According to r2SCAN+U, the (10-10) face of SrZnNiF<sub>6</sub> in P-31c, no. 163 (terminated by 4 F, with ZnNi beneath, from the bulk band edges) has a VBM depth below vacuum of 7.73 eV.